{"compound": "BaMg2O3", "space_group": "Cmc21", "method": "r2SCAN", "self-trapped hole (STH) binding energy [eV]": 0.547, "STH level depth [eV]": 1.48}
{"compound": "AgPS", "space_group": "I-4", "method": "r2SCAN+rVV10", "remark": "no self-trapped carrier was found", "self-trapped hole (STH) binding energy [eV]": 0.00}
{"compound": "Na3SnO3(NH2)", "space_group": "P-1", "method": "r2SCAN", "self-trapped hole (STH) binding energy [eV]": 0.846, "STH level depth [eV]": 2.14}
{"compound": "HgMgTe2", "space_group": "I-42d, No. 122", "method": "r2SCAN+rVV10", "remark": "no self-trapped carrier was found", "self-trapped hole (STH) binding energy [eV]": 0.00}
{"compound": "Ba3Si6O9N4", "space_group": "P3", "method": "r2SCAN", "self-trapped hole (STH) binding energy [eV]": 0.64, "STH level depth [eV]": 1.63}
{"compound": "rhombohedral aluminum carbide", "method": "r2SCAN", "remark": "no self-trapped carrier was found", "self-trapped hole (STH) binding energy [eV]": 0.00}
{"compound": "γ′-gallium selenide", "space_group": "R-3m, No. 166", "method": "r2SCAN+rVV10", "remark": "no self-trapped carrier was found", "self-trapped hole (STH) binding energy [eV]": 0.00}
{"compound": "zircon-type hafnium silicate", "method": "r2SCAN", "self-trapped hole (STH) binding energy [eV]": 0.363, "STH level depth [eV]": 1.36}
{"compound": "B8O", "space_group": "Cm, No. 8", "method": "r2SCAN+rVV10", "remark": "no self-trapped carrier was found", "self-trapped hole (STH) binding energy [eV]": 0.00}
{"compound": "CuIn3Sb2Te2", "space_group": "P-4m2, No. 115", "method": "r2SCAN", "remark": "no self-trapped carrier was found", "self-trapped hole (STH) binding energy [eV]": 0.00}